Relaxed structures from a DFT study of interstitial C near the interface of SiO2 on 4H-SiC(1-100)

They can include metastable forms and reference structures, such as a clean host or a free molecule. Learned potentials proposed many of the starting structures, and made any amorphous part.

A periodic cell (C81H4O69Si112, charge -1, net moment 1 μB), relaxed in r2SCAN:
266
Lattice="12.3112 0 0 0 10.0772 0 -0.1149 0.7693 25.09" pbc="T T T"
Si 7.623 5.164 0.176
Si 4.529 5.275 0.168
C 7.761 7.068 0.202
C 1.491 7.181 0.234
C 4.606 7.189 0.152
H 3.038 10.024 0.167
Si 10.749 5.139 0.344
Si 1.479 5.291 0.31
C 10.743 7.031 0.367
C 6.076 4.572 1.043
Si 6.096 2.688 1.131
Si 3.028 2.778 1.114
C 9.152 4.536 1.119
Si 3.057 7.758 1.129
Si 6.164 7.768 1.053
Si 12.296 2.647 1.152
Si 9.184 2.692 1.22
C 12.3 4.533 1.167
C 3.035 4.672 1.177
Si 9.214 7.753 1.197
Si 12.281 7.756 1.18
C 3.045 9.626 1.191
C 9.192 9.648 1.173
C 12.235 9.635 1.186
C 6.168 9.651 1.153
Si 1.5 0.189 2.036
Si 4.593 0.199 2.018
C 1.53 2.082 2.018
C 4.551 2.097 1.995
Si 7.664 0.184 2.086
Si 10.724 0.18 2.092
C 7.631 2.081 2.06
C 10.744 2.076 2.062
C 6.148 7.11 2.847
Si 3.046 5.244 2.943
Si 6.11 5.211 2.871
Si 9.179 5.204 2.912
Si 12.282 5.194 2.945
C 3.054 7.131 2.912
C 9.207 7.101 2.943
C 12.286 7.095 2.936
Si 1.516 2.699 3.807
Si 4.569 2.702 3.793
Si 7.647 2.697 3.825
Si 10.743 2.694 3.828
C 1.511 4.589 3.833
C 4.585 4.593 3.798
C 7.642 4.586 3.794
C 10.727 4.582 3.809
Si 1.513 7.739 3.82
Si 4.603 7.745 3.78
Si 7.662 7.727 3.81
Si 10.747 7.724 3.835
C 1.501 9.627 3.811
C 4.594 9.633 3.796
C 7.665 9.616 3.839
C 10.736 9.613 3.845
Si 3.047 0.176 4.695
Si 6.121 0.178 4.707
Si 9.201 0.172 4.729
Si 12.282 0.175 4.716
C -0.022 2.072 4.695
C 3.043 2.072 4.69
C 6.105 2.072 4.686
C 9.198 2.069 4.697
Si 1.504 5.216 5.613
Si 4.587 5.217 5.582
Si 7.654 5.214 5.586
Si 10.734 5.212 5.596
C 1.51 7.11 5.597
C 4.595 7.114 5.563
C 7.662 7.107 5.582
C 10.744 7.104 5.602
Si -0.027 2.692 6.475
Si 3.04 2.694 6.47
Si 6.112 2.692 6.466
Si 9.204 2.691 6.474
C 3.049 4.586 6.487
C 6.115 4.58 6.463
C 9.199 4.581 6.474
C 12.268 4.583 6.492
Si 3.056 7.731 6.477
Si 6.128 7.734 6.473
Si 9.203 7.73 6.488
Si 12.279 7.729 6.499
C -0.029 9.617 6.486
C 3.045 9.619 6.468
C 6.124 9.622 6.474
C 9.207 9.617 6.492
C 4.569 2.069 7.338
C 7.659 2.067 7.328
C 10.753 2.069 7.347
C 1.505 2.067 7.36
Si 1.508 10.249 7.373
Si 10.748 10.248 7.384
Si 4.581 10.252 7.358
Si 7.666 10.251 7.371
Si 6.118 5.209 8.243
C 6.135 7.104 8.238
Si 3.051 5.211 8.281
Si 9.199 5.21 8.266
Si 12.258 5.208 8.286
C -0.038 7.101 8.278
C 3.057 7.105 8.258
C 9.203 7.103 8.258
Si 1.498 2.68 9.145
Si 4.571 2.694 9.114
Si 7.667 2.684 9.105
Si 10.744 2.69 9.131
C 1.489 4.571 9.146
C 7.653 4.578 9.103
Si 1.513 7.727 9.149
Si 4.613 7.726 9.142
C 1.505 9.615 9.149
C 4.587 9.612 9.118
C 7.673 9.616 9.136
C 4.597 4.583 9.164
C 10.719 4.582 9.204
Si 7.667 7.733 9.15
Si 10.725 7.719 9.179
C 10.752 9.606 9.154
C 6.103 2.067 9.923
C 9.223 2.053 9.94
C -0.035 2.067 10.041
C 3.033 2.053 10.016
Si 3.058 10.232 10.021
Si 6.128 10.264 10
Si 9.214 10.254 10.04
Si -0.035 10.239 10.061
Si 1.488 5.208 10.918
Si 7.638 5.213 10.871
C 1.518 7.104 10.923
C 4.648 7.099 10.92
C 7.669 7.112 10.923
Si 4.649 5.2 10.981
Si 10.694 5.206 11.039
C 10.706 7.098 10.981
Si 6.178 2.634 11.699
Si 9.159 2.607 11.74
C 6.122 9.649 11.748
Si 3.051 2.703 11.786
Si 12.235 2.692 11.826
C 9.094 4.495 11.803
C 3.036 4.579 11.759
Si -0.041 7.718 11.795
Si 3.105 7.693 11.774
Si 6.159 7.798 11.815
C 3.072 9.577 11.796
C 9.237 9.625 11.816
C 6.198 4.542 11.861
C -0.043 4.593 11.912
Si 9.169 7.774 11.863
C -0.034 9.578 11.862
C 7.663 2.001 12.444
C 10.712 2.035 12.638
C 4.586 2.082 12.594
Si 7.666 10.338 12.626
C 1.497 2.005 12.675
Si 1.537 10.166 12.662
Si 4.614 10.272 12.666
Si 10.741 10.25 12.766
O 8.662 4.709 13.212
O 3.263 6.934 13.233
O -0.057 7.051 13.296
Si 3.029 5.327 13.446
O 6.341 7.505 13.439
O 8.943 7.459 13.484
Si 7.06 4.437 13.604
Si 0.104 5.454 13.601
H 10.635 2.451 13.652
C 1.1 2.176 14.067
O 7.637 9.669 14.137
H 4.624 9.8 14.067
Si 4.781 2.95 14.182
O 1.596 5.199 14.174
O 1.72 9.647 14.188
O 4.138 4.486 14.271
Si 7.639 8.049 14.312
O 10.809 9.801 14.349
O 6.364 3.166 14.411
O 11.401 5.056 14.792
O 6.856 5.443 14.884
O 1.475 2.713 15.054
O 4.123 2.163 15.422
Si 1.739 8.993 15.658
O 2.782 7.751 15.755
O 7.661 7.847 15.931
Si 11.185 9.436 15.882
O 0.217 8.517 15.964
Si 6.145 5.273 16.342
Si 11.3 4.697 16.363
O 5.106 6.517 16.449
O 10.978 3.119 16.505
O 9.959 8.735 16.637
O 2.24 10.126 16.722
O 11.561 0.651 16.765
O 5.415 3.905 16.85
Si 3.995 7.596 16.828
Si 4.128 2.938 16.851
O 10.065 5.489 17.027
O 2.911 3.963 17.099
O 4.601 9.112 17.074
O 0.39 4.975 17.167
Si 8.5 8.387 17.232
O 7.358 5.28 17.381
Si 11.694 2.053 17.484
Si 3.55 10.229 17.686
O 0.908 2.478 17.817
Si 1.498 3.988 17.849
O 4.106 1.665 17.875
Si 8.785 5.571 18.016
O 7.761 9.669 17.967
O 3.272 7.169 18.222
O 8.68 7.182 18.347
O 10.991 2.103 18.938
O 8.946 4.405 19.162
O 3.167 9.671 19.169
O 1.808 4.419 19.377
Si 3.323 8.095 19.548
Si 8.014 10.239 19.494
O 9.584 9.821 19.627
O 7.891 1.824 19.771
O 4.797 7.862 20.164
Si 8.572 3.282 20.305
O 11.681 8.185 20.346
Si 11.271 2.175 20.529
O 2.07 7.67 20.456
O 7.014 9.359 20.484
Si 10.664 9.402 20.748
Si 1.197 4.373 20.865
O 0.192 3.111 20.984
O 11.532 0.663 21.069
O 9.902 2.813 21.112
O 0.385 5.771 21.075
Si 0.605 7.378 21.063
Si 6.109 8.108 21.067
O 6.925 6.706 21.219
O 7.772 4.207 21.415
O 2.427 4.153 21.936
O 9.667 8.998 21.948
Si 7.789 5.672 22.142
O 9.233 6.443 22.334
O 5.508 8.348 22.546
O 0.61 7.919 22.573
Si 9.373 7.903 23.064
O 2.938 8.961 23.11
Si 2.737 4.51 23.482
Si 1.407 8.797 23.646
Si 4.474 8.929 23.617
O 4.09 5.42 23.744
O 7.303 5.485 23.694
O 0.778 10.314 23.686
O 4.954 10.499 23.738
O 7.642 0.896 23.852
O 10.493 0.867 23.886
O 1.453 5.424 23.898
O 7.999 8.249 23.904
H 10.691 5.495 24.022
O 10.652 8.126 24.041
Si 11.982 1.037 24.561
Si 6.168 1.115 24.552
Si 9.067 1.2 24.596
O 2.856 3.26 24.554
O 5.958 2.725 24.738
O -0.096 2.657 24.758
O 9.075 2.822 24.807

A periodic cell (C81H4O69Si112, charge +2), relaxed in HSE06:
266
Lattice="12.3112 0 0 0 10.0772 0 -0.1149 0.7693 25.09" pbc="T T T"
Si 7.623 5.167 0.192
Si 4.527 5.279 0.183
C 7.764 7.072 0.206
C 4.606 7.191 0.166
H 3.032 10.025 0.186
Si 1.479 5.289 0.319
C 1.49 7.178 0.251
Si 10.747 5.142 0.361
C 10.742 7.034 0.379
Si 6.094 2.691 1.146
Si 3.025 2.783 1.13
C 9.15 4.539 1.141
C 6.074 4.576 1.061
Si 3.055 7.759 1.135
Si 6.166 7.77 1.057
Si 12.294 2.645 1.165
Si 9.183 2.695 1.238
C 12.299 4.531 1.183
C 3.033 4.675 1.194
Si 9.213 7.755 1.206
Si 12.28 7.756 1.19
C 3.04 9.627 1.21
C 12.233 9.634 1.208
C 6.166 9.653 1.173
C 9.19 9.651 1.196
Si 1.496 0.191 2.046
Si 4.591 0.201 2.025
C 1.526 2.084 2.041
C 4.548 2.099 2.013
Si 7.662 0.188 2.095
Si 10.722 0.183 2.101
C 7.629 2.083 2.079
C 10.743 2.077 2.082
Si 3.041 5.249 2.949
Si 6.107 5.216 2.873
Si 9.178 5.21 2.916
Si 12.28 5.198 2.947
C 3.05 7.136 2.928
C 6.147 7.115 2.861
C 9.205 7.105 2.959
C 12.283 7.097 2.952
Si 1.507 2.704 3.815
Si 4.564 2.708 3.795
Si 7.645 2.704 3.829
Si 10.74 2.701 3.833
C 1.506 4.593 3.848
C 4.582 4.598 3.808
C 7.64 4.592 3.806
C 10.725 4.588 3.821
Si 1.508 7.744 3.822
Si 7.661 7.733 3.809
Si 10.746 7.729 3.835
Si 4.601 7.75 3.778
C 1.494 9.632 3.831
C 4.59 9.638 3.811
C 7.663 9.621 3.856
C 10.733 9.617 3.863
Si 3.041 0.181 4.692
Si 6.117 0.185 4.702
Si 9.2 0.179 4.727
Si 12.274 0.181 4.721
C 3.036 2.077 4.703
C 6.103 2.078 4.697
C 9.197 2.075 4.715
C 12.277 2.079 4.724
Si 1.496 5.224 5.609
Si 4.581 5.226 5.571
Si 7.654 5.224 5.575
Si 10.733 5.223 5.588
C 1.503 7.117 5.614
C 4.592 7.121 5.574
C 7.663 7.115 5.595
C 10.742 7.112 5.615
Si 3.028 2.703 6.458
Si 6.11 2.702 6.452
Si 9.202 2.704 6.47
Si 12.267 2.704 6.488
C 3.043 4.593 6.49
C 6.113 4.588 6.46
C 9.201 4.592 6.479
C 12.26 4.592 6.507
Si 3.051 7.739 6.468
Si 6.126 7.744 6.461
Si 9.204 7.74 6.48
Si 12.273 7.739 6.498
C 3.036 9.626 6.481
C 6.121 9.631 6.484
C 9.206 9.627 6.506
C 12.27 9.628 6.507
C 4.562 2.074 7.333
C 7.661 2.076 7.335
Si 4.575 10.257 7.339
C 1.492 2.075 7.373
C 10.729 2.084 7.405
Si 1.498 10.257 7.366
Si 7.665 10.26 7.353
Si 10.738 10.261 7.39
Si 6.117 5.225 8.207
Si 9.207 5.23 8.242
C 6.137 7.116 8.243
Si 3.042 5.222 8.257
Si 12.252 5.222 8.277
C 3.054 7.114 8.266
C 9.21 7.119 8.27
C 12.266 7.114 8.298
Si 1.48 2.696 9.127
Si 4.558 2.703 9.068
Si 7.665 2.708 9.074
C 1.485 4.582 9.149
C 4.599 4.59 9.145
C 7.654 4.594 9.079
Si 1.51 7.736 9.141
Si 4.612 7.734 9.121
Si 7.672 7.748 9.13
C 4.58 9.618 9.119
C 7.675 9.631 9.137
Si 10.714 2.713 9.174
C 10.714 4.604 9.225
Si 10.725 7.743 9.184
C 1.491 9.625 9.161
C 10.738 9.632 9.186
C 6.11 2.06 9.883
C 3.022 2.048 9.996
Si 3.046 10.224 10
Si 6.122 10.25 9.962
Si 9.197 10.272 10.044
C -0.045 2.082 10.08
C 9.155 2.079 10.055
Si -0.039 10.25 10.069
Si 7.663 5.252 10.798
Si 1.49 5.224 10.899
Si 4.643 5.235 10.913
C 1.526 7.114 10.928
C 4.661 7.118 10.917
C 7.687 7.137 10.925
Si 10.71 5.259 11.024
C 10.708 7.148 11.02
Si 6.086 2.698 11.559
Si 3.077 2.724 11.697
C 3.056 4.575 11.725
C 6.134 9.664 11.74
Si 9.158 2.698 11.827
Si 12.188 2.757 11.816
C 6.204 4.578 11.795
C 9.104 4.558 11.788
Si -0.018 7.723 11.819
Si 3.113 7.67 11.771
Si 6.18 7.794 11.811
C 3.073 9.566 11.795
C -0.033 4.625 11.923
Si 9.163 7.825 11.879
C -0.037 9.604 11.89
C 9.196 9.714 11.851
C 4.589 2.068 12.516
Si 4.608 10.251 12.628
C 1.519 2.019 12.657
C 7.474 2.139 12.668
C 10.704 2.084 12.714
Si 1.553 10.102 12.68
Si 7.607 10.321 12.678
Si 10.74 10.279 12.803
O 8.679 4.847 13.169
O 3.296 6.888 13.226
O 0.052 7.045 13.318
Si 3.104 5.283 13.414
O 6.39 7.488 13.443
Si 7.09 4.608 13.465
O 8.955 7.553 13.506
Si 0.175 5.451 13.63
H 10.689 2.491 13.735
O 6.837 2.912 13.887
C 1.429 2.283 13.965
Si 4.911 2.893 14.063
O 1.681 5.055 14.146
H 4.637 9.86 14.051
O 4.284 4.405 14.168
O 1.73 9.703 14.224
O 7.574 9.723 14.188
Si 7.649 8.093 14.35
O 10.828 9.846 14.373
O 11.493 5.054 14.826
O 6.694 5.208 14.868
O 1.283 2.426 15.078
O 4.421 2.144 15.369
O 2.786 7.727 15.746
Si 1.756 8.98 15.688
O 7.658 7.836 15.939
Si 11.189 9.436 15.915
O 0.227 8.525 15.954
Si 11.385 4.687 16.411
Si 6.156 5.243 16.41
O 5.093 6.451 16.449
O 11.049 3.109 16.495
O 9.946 8.718 16.603
O 2.296 10.111 16.719
O 11.563 0.646 16.784
Si 4.238 2.865 16.849
Si 3.992 7.552 16.84
O 5.503 3.846 16.894
O 2.947 3.807 17.001
O 4.633 9.05 17.038
O 10.165 5.478 17.087
O 0.501 4.926 17.163
O 7.471 5.285 17.271
Si 8.511 8.379 17.267
Si 11.707 2.041 17.524
Si 3.61 10.162 17.691
O 4.21 1.583 17.819
O 0.937 2.429 17.816
Si 1.577 3.914 17.865
Si 8.849 5.551 18.036
O 7.78 9.656 17.983
O 3.276 7.147 18.226
O 8.706 7.158 18.342
O 10.997 2.115 18.951
O 8.925 4.38 19.157
O 3.229 9.639 19.164
O 1.925 4.343 19.372
Si 8.031 10.225 19.53
Si 3.357 8.063 19.571
O 9.596 9.793 19.64
O 7.913 1.809 19.794
O 4.836 7.816 20.144
Si 8.579 3.27 20.336
O 11.709 8.186 20.359
Si 11.29 2.18 20.549
O 2.094 7.688 20.464
O 7.02 9.342 20.489
Si 10.681 9.391 20.769
O 0.228 3.112 20.948
Si 1.257 4.354 20.857
O 0.452 5.76 21.005
O 11.535 0.666 21.069
O 9.927 2.831 21.119
Si 0.632 7.37 21.068
Si 6.119 8.093 21.087
O 6.936 6.7 21.249
O 7.786 4.207 21.426
O 2.452 4.145 21.954
O 9.688 8.983 21.964
Si 7.798 5.665 22.172
O 9.237 6.438 22.362
O 5.483 8.357 22.538
O 0.634 7.885 22.584
Si 9.378 7.897 23.085
O 2.932 8.975 23.137
Si 2.746 4.506 23.504
Si 4.468 8.937 23.628
O 7.311 5.475 23.719
Si 1.403 8.789 23.658
O 0.755 10.295 23.701
O 4.092 5.417 23.769
O 4.96 10.498 23.759
O 7.642 0.9 23.88
O 10.487 0.868 23.914
O 1.458 5.414 23.916
O 8.005 8.242 23.927
H 10.681 5.494 24.041
O 10.651 8.116 24.067
Si 11.976 1.032 24.578
Si 6.168 1.12 24.567
Si 9.064 1.207 24.618
O 2.857 3.26 24.579
O -0.095 2.648 24.782
O 5.956 2.726 24.763
O 9.076 2.825 24.832

A periodic cell (C81H4O69Si112, charge +1, net moment 1 μB), relaxed in HSE06:
266
Lattice="12.3112 0 0 0 10.0772 0 -0.1149 0.7693 25.09" pbc="T T T"
Si 7.634 5.162 0.193
Si 4.54 5.272 0.183
C 7.777 7.066 0.213
C 4.621 7.185 0.169
H 3.052 10.017 0.186
Si 1.492 5.287 0.326
C 1.505 7.176 0.255
Si 10.76 5.137 0.363
C 10.754 7.029 0.379
Si 6.11 2.684 1.149
Si 3.041 2.777 1.127
C 9.163 4.532 1.139
C 6.087 4.568 1.061
Si 3.072 7.752 1.141
Si 6.18 7.762 1.065
Si -0.002 2.641 1.169
Si 9.197 2.688 1.24
C 0.001 4.527 1.185
C 3.048 4.669 1.194
Si 9.227 7.747 1.211
Si 12.293 7.751 1.192
C 3.058 9.62 1.21
C 6.182 9.646 1.175
C 9.206 9.643 1.198
C 12.248 9.629 1.21
Si 1.514 0.184 2.048
Si 4.607 0.194 2.029
C 1.544 2.077 2.037
C 4.563 2.092 2.011
Si 7.678 0.18 2.1
Si 10.737 0.176 2.105
C 7.644 2.076 2.079
C 10.758 2.07 2.082
Si 6.124 5.206 2.878
Si 9.192 5.2 2.92
C 3.068 7.126 2.928
C 6.163 7.105 2.863
Si 3.059 5.24 2.953
Si 12.296 5.189 2.953
C -0.012 7.089 2.951
C 9.221 7.095 2.961
Si 1.529 2.694 3.814
Si 4.583 2.698 3.798
Si 7.661 2.693 3.833
Si 10.757 2.691 3.836
C 1.524 4.583 3.847
C 4.599 4.588 3.81
C 7.656 4.581 3.808
C 10.741 4.577 3.822
Si 1.527 7.734 3.824
Si 4.618 7.74 3.784
Si 7.677 7.722 3.815
Si 10.762 7.718 3.839
C 1.515 9.621 3.827
C 4.609 9.628 3.81
C 7.68 9.61 3.856
C 10.751 9.607 3.862
Si -0.015 0.17 4.719
Si 3.061 0.171 4.695
Si 6.135 0.174 4.708
Si 9.217 0.167 4.731
C -0.011 2.067 4.711
C 3.058 2.066 4.703
C 6.119 2.067 4.698
C 9.213 2.064 4.712
Si 1.517 5.212 5.614
Si 4.601 5.213 5.58
Si 7.67 5.211 5.584
Si 10.748 5.209 5.594
C 1.523 7.105 5.609
C 4.611 7.109 5.574
C 7.679 7.102 5.595
C 10.759 7.099 5.614
Si -0.015 2.689 6.475
Si 3.054 2.691 6.466
Si 6.129 2.688 6.46
Si 9.219 2.688 6.473
C 3.063 4.58 6.493
C 6.131 4.575 6.468
C 9.216 4.577 6.482
C 12.279 4.578 6.502
Si -0.018 7.724 6.496
Si 3.071 7.726 6.472
Si 6.143 7.73 6.469
Si 9.22 7.725 6.486
C -0.014 9.612 6.497
C 3.059 9.614 6.477
C 6.14 9.617 6.483
C 9.225 9.612 6.502
C 4.587 2.062 7.343
C 7.676 2.061 7.336
Si 4.596 10.245 7.348
C 1.518 2.061 7.366
C 10.765 2.065 7.369
Si 1.522 10.244 7.366
Si 7.683 10.246 7.36
Si 10.765 10.242 7.38
Si 6.135 5.207 8.228
C 6.151 7.1 8.244
Si 3.064 5.208 8.267
Si 9.217 5.209 8.256
Si 12.269 5.206 8.279
C -0.025 7.096 8.286
C 3.073 7.101 8.262
C 9.223 7.099 8.267
Si 1.512 2.681 9.126
Si 4.592 2.691 9.094
Si 7.684 2.686 9.09
Si 10.757 2.69 9.133
C 1.501 4.567 9.144
C 7.67 4.574 9.1
Si 1.528 7.721 9.136
Si 4.628 7.72 9.13
Si 7.685 7.728 9.139
C 4.602 9.607 9.119
C 7.692 9.612 9.134
C 4.614 4.577 9.159
C 10.73 4.58 9.219
Si 10.744 7.715 9.177
C 1.52 9.611 9.155
C 10.773 9.603 9.163
C 6.13 2.062 9.928
C 3.047 2.041 10.001
C 9.226 2.043 9.967
Si 3.073 10.218 10.008
Si 9.234 10.237 10.023
Si 6.143 10.252 9.975
C -0.013 2.063 10.058
Si -0.014 10.231 10.058
Si 7.657 5.216 10.843
Si 1.498 5.21 10.897
Si 4.659 5.208 10.946
C 1.534 7.101 10.916
C 4.663 7.097 10.919
C 7.689 7.109 10.921
Si 10.705 5.22 11.035
C 10.726 7.104 10.998
Si 9.228 2.642 11.73
Si 3.11 2.716 11.713
Si 6.145 2.673 11.67
C 3.049 4.571 11.735
C 6.141 9.641 11.729
Si 12.219 2.733 11.796
C 9.097 4.504 11.816
C 6.21 4.563 11.844
Si -0.012 7.703 11.8
Si 3.117 7.673 11.763
Si 6.179 7.784 11.803
C 3.097 9.565 11.8
C 9.256 9.626 11.81
C -0.03 4.602 11.913
Si 9.182 7.765 11.863
C -0.01 9.581 11.874
C 7.673 1.965 12.381
C 4.597 2.08 12.57
Si 7.678 10.252 12.606
C 1.541 2.008 12.65
C 10.747 2.042 12.665
Si 1.573 10.099 12.673
Si 4.638 10.264 12.652
Si 10.76 10.242 12.774
O 8.644 4.677 13.206
O 3.241 6.915 13.225
O 0.019 7.035 13.303
Si 3.053 5.311 13.421
O 6.362 7.52 13.431
O 8.946 7.472 13.486
Si 7.031 4.543 13.585
Si 0.134 5.441 13.617
H 10.668 2.464 13.676
C 1.384 2.283 13.949
Si 4.827 2.962 14.15
O 7.645 9.687 14.133
H 4.663 9.832 14.063
O 4.206 4.497 14.21
O 1.629 5.074 14.151
O 1.716 9.726 14.228
O 6.446 3.14 14.261
Si 7.65 8.058 14.327
O 10.83 9.831 14.355
O 11.437 5.046 14.805
O 6.81 5.459 14.891
O 1.15 2.447 15.044
O 4.093 2.202 15.357
O 2.778 7.779 15.747
Si 1.737 9.017 15.693
O 7.656 7.869 15.933
Si 11.176 9.45 15.904
O 0.215 8.543 15.96
Si 11.289 4.7 16.387
Si 6.122 5.305 16.365
O 10.972 3.121 16.507
O 5.077 6.531 16.457
O 9.946 8.735 16.618
O 2.244 10.144 16.746
O 11.54 0.668 16.77
Si 4.11 2.948 16.817
O 5.397 3.906 16.762
Si 3.981 7.625 16.84
O 2.863 3.937 17.038
O 10.036 5.481 17.013
O 4.602 9.134 17.05
O 0.376 4.975 17.188
Si 8.499 8.397 17.253
O 7.336 5.285 17.383
Si 11.666 2.062 17.515
Si 3.568 10.24 17.698
O 4.128 1.68 17.824
O 0.888 2.483 17.802
Si 1.485 3.986 17.87
Si 8.769 5.564 18.026
O 7.774 9.677 17.981
O 3.256 7.219 18.226
O 8.675 7.176 18.335
O 10.981 2.116 18.959
O 8.922 4.399 19.156
O 3.215 9.705 19.181
O 1.84 4.396 19.382
Si 8.017 10.243 19.521
Si 3.337 8.125 19.571
O 9.581 9.816 19.653
O 7.894 1.827 19.788
O 4.809 7.86 20.161
Si 8.561 3.289 20.323
O 11.693 8.209 20.373
O 2.074 7.726 20.461
O 7.01 9.361 20.488
Si 11.266 2.196 20.555
Si 10.665 9.413 20.779
Si 1.217 4.381 20.877
O 0.191 3.136 20.978
O 0.427 5.792 21.05
O 11.518 0.686 21.087
O 9.899 2.842 21.12
Si 0.621 7.4 21.077
Si 6.11 8.112 21.082
O 6.926 6.715 21.24
O 7.765 4.222 21.419
O 2.434 4.156 21.953
O 9.675 8.997 21.976
Si 7.787 5.679 22.162
O 9.23 6.446 22.354
O 5.499 8.361 22.549
O 0.633 7.911 22.594
Si 9.377 7.9 23.087
O 2.947 8.973 23.142
Si 2.749 4.508 23.502
Si 4.482 8.936 23.637
O 7.311 5.485 23.714
Si 1.419 8.797 23.668
O 0.781 10.306 23.71
O 4.098 5.417 23.766
O 4.972 10.498 23.766
O 7.657 0.894 23.881
O 10.504 0.864 23.918
O 1.465 5.418 23.921
O 8.008 8.241 23.935
H 10.694 5.492 24.041
O 10.652 8.11 24.067
Si 11.992 1.033 24.584
Si 6.184 1.114 24.572
Si 9.079 1.199 24.621
O 2.867 3.261 24.573
O -0.083 2.648 24.784
O 5.974 2.721 24.763
O 9.09 2.818 24.833
